{"formula": "Ti₂PbCaO₆", "sg": "Pmm2", "xc": "PBEsol", "mean atomic volume [A^3/atom]": 12.6}
{"formula": "Ti₈C₃N", "sg": "C222", "xc": "GFN1-xTB (tight binding)", "mean atomic volume [A^3/atom]": 12.6}
{"formula": "WGe₂ (tungsten digermanide)", "sg": "I4/mmm", "case": "Hᵢ⁰, 27-atom cell", "xc": "PBE", "electronic density of states near the Fermi level (within about 0.4 eV) [states/eV per atom]": 0.248}
{"formula": "GaScAl₂Mg₆O₁₂", "sg": "Pm", "xc": "PBEsol", "theoretical band gap Eg [eV]": 3.17}
{"formula": "CdHgSSe", "sg": "R3m", "case": "neutral Hg-on-Se antisite, under -3% of biaxial strain in the (0001) plane (on the ordered crystal's own axes), 28-atom cell, from the pure elements", "xc": "PET-OMat-S (machine-learned potential)", "formation energy [eV]": 1.98}
{"formula": "AlGaAs₂", "sg": "Cm", "xc": "PBE+D3(BJ)", "theoretical widest DOS gap near the Fermi level EF [eV]": 1.087, "theoretical energy gap between occupied and unoccupied states [eV]": 1.087}
{"formula": "rock-salt lead monotelluride(0 0 1)", "case": "16.4 Å film", "xc": "r²SCAN", "ionization energy [eV]": 4.79, "experiment": "PbTe (Fm-3m): ionisation energy 5 eV (photoemission threshold)"}
{"formula": "MnP", "sg": "Pnma", "case": "(100) surface, 5.2 Å film", "xc": "PBEsol", "electronic density of states near the Fermi level (within about 0.2 eV) [states/eV per atom]": 0.711, "spin polarization ratio near the Fermi energy [%]": -16.43, "largest single-site spin moment (m_max) [μ_B]": 2.171}
{"formula": "IrO₂ (iridium(IV) oxide)", "sg": "P4₂/mnm", "case": "(1 0 0)-oriented surface, 9.1 Å film", "xc": "PBE", "electronic density of states near the Fermi level (within about 0.2 eV) [states/eV per atom]": 0.787}
{"formula": "Al", "case": "(0001) film, about 12 Å thick, with Ge for the outermost Al", "xc": "r²SCAN", "remark": "doubtful", "electronic density of states near the Fermi level (within about 0.2 eV) [states/eV per atom]": 0.387}
{"formula": "Al₂Cu₃Ni₃", "sg": "R3̄m", "xc": "EAM (force field)", "mean atomic volume [A^3/atom]": 12.8}
{"formula": "B1 scandium(III) nitride(0 0 1)", "case": "20.3 Å film", "xc": "PET-OMat-S (machine-learned potential)", "surface energy per unit area [J/m^2]": 1.16}